Computed values

OH-terminated amorphous HfO2 (6.7 OH nm⁻²), Br atom (in Br3Si; bonded to Si; one of 3 alike) of reacted SiBr4 (split into Br3Si (on O) and Br (on Hf)), surface concentration Γ = 0.84 nm⁻² | r2SCAN ΔSCF on r2SCAN+rVV10 geometries (remark: not checked against measurements; one small patch, and a learned potential made the glass; other products may be lower) | EB(Br 3d5/2) − EB(Br 3d5/2, Br bonded to Si in SiBr4 gas): -2.05 eV | Br 3d5/2 BE shift, initial-state part (reference: Br bonded to Si in gas-phase SiBr4): -1.33 eV | screening contribution to the Br 3d5/2 binding energy shift with respect to Br bound to Si in gaseous SiBr4: -0.72 eV
pristine molybdenum (110) substrate, Br atom (in Br4Ti; bonded to Ti, and to 3 Mo of the surface; one of 2 alike) of reacted TiBr4 (split into Br2Ti (on Mo) and 2 × Br (on Mo)), surface concentration Γ = 0.89 nm⁻² | PBEsol ΔSCF on r2SCAN+rVV10 geometries (remark: not checked against measurements; other products may be lower) | BE(Br 3d5/2) + Φ(adsorbate-free surface) − BE(Br 3d5/2, Br bonded to Ti in TiBr4 gas): -1.40 eV
hydroxylated anatase TiO2(001), with 4.7 terminal OH per nm², Br atom (in Br2Ti; bonded to Ti; accepting an H bond from O; one of 2 alike) of the adsorbed product of the step O-H* + O-TiBr3* → (O)2TiBr2* + HBr (earlier: TiBr4 binds at O-H and loses Br as HBr), coverage 0.78 per nm² | HSE06 ΔSCF on r2SCAN+rVV10 geometries (remark: not checked against measurements; the real surface's full reconstruction is left out; the product may have lower forms) | EB(Br 3d5/2) − EB(Br 3d5/2, Br bonded to Ti in TiBr4 gas): -1.32 eV
pristine ruthenium (0001) substrate, Br atom (bonded to Si) of intact adsorbed SiBr4, surface concentration Γ = 0.99 nm⁻² | PBEsol ΔSCF on r2SCAN+rVV10 geometries (remark: not checked against measurements; at best metastable, as a reacted form is lower; a charge-transfer final state, so the main line may lie higher) | BE(Br 3d5/2) + Φ(adsorbate-free surface) − BE(Br 3d5/2, Br bonded to Si in SiBr4 gas): -1.47 eV
Ir(111)-(2×2) with 0.25 ML of O in fcc sites, Br atom (in Br3Ti; bonded to Ti, and to Ir of the surface; one of 2 alike) of reacted TiBr4 (split into Br3Ti (on Ir and O) and Br (on Ir)), surface concentration Γ = 0.98 nm⁻² | PBEsol ΔSCF on r2SCAN+rVV10 geometries (remark: not checked against measurements; other products may be lower) | BE(Br 3d5/2) + Φ(adsorbate-free surface) − BE(Br 3d5/2, Br bonded to Ti in TiBr4 gas): -2.03 eV
β-Si3N4(0001) with 6.0 Si-H and 6.0 NH per nm², Br atom (no bond to the surface; accepting 3 H bonds from N) of reacted HBr (split into Br (with no bond to the surface) and H (on N)), surface concentration Γ = 0.67 nm⁻² | HSE06 ΔSCF on r2SCAN+rVV10 geometries (remark: not checked against measurements; other products may be lower) | EB(Br 3d5/2) − EB(Br 3d5/2, Br bonded to H in HBr gas): -5.95 eV